First-principles data

## monoclinic ordered Si₀.₇₅Ge₀.₂₅O₂ [C2]
PBEsol results
E_f: -2.58 eV/atom

## rhombohedral Br1 Cl3 Cs6 O1 [R3̄c]
PBEsol results
E_f: -1.76 eV/atom

## tetragonal Al1 F4 Rb1 [P4/mbm]
LDA results
remark: doubtful: it includes the strain energy of another functional's geometry
E_f: -3.66 eV/atom

## monoclinic Re1 Se4 W1 [Cm]
r2SCAN results
remark: doubtful: it includes the strain energy of another functional's geometry
E_f: -0.36 eV/atom

## rhombohedral Hg1 Se1 Sn1 Te1 [R3m], nanosheet, layer number N = 1
PBE+D3(BJ) results
E_f: 0.00 eV/atom

## trigonal C1 Si3 [P3]
LDA results
remark: doubtful: it includes the strain energy of another functional's geometry
E_f: 0.17 eV/atom

## monoclinic ordered Sn₀.₅Ge₀.₅Te₀.₅Se₀.₅ [Cm]
LAK results
remark: doubtful: it includes the strain energy of another functional's geometry
E_f: -0.10 eV/atom

## trigonal N3 Nb2 [P3̄m1]
LDA results
remark: doubtful: it includes the strain energy of another functional's geometry
E_f: -1.46 eV/atom

## trigonal O7 Pb2 Rb2 Sn2 [P3̄]
PBE results
remark: doubtful: it includes the strain energy of another functional's geometry
E_f: -1.29 eV/atom

## ordered NiGaS₂Br₀.₅Cl₁.₅, nanosheet
r2SCAN results
E_f: -0.71 eV/atom

## Pd1 S1 Se3 Ta2 Te2, nanosheet
MACE-MPA-0 (machine-learned potential) results
E_f: -0.62 eV/atom

## monoclinic Mo2 S6 W1 [Cm], nanosheet, layer number N = 1
r2SCAN+D3(BJ) results
E_f: -0.97 eV/atom